DFT results

[HSEsol] BrKO3 (No. 160): calculated bandgap energy = 4.97 eV
[RPBE] Zr2TaTiSi8 (C222) (remark: doubtful: it includes the strain energy of another functional's geometry): mixing energy relative to ZrTiSi4 and ZrTaSi4 in the F222 structure = -5.484 meV per atom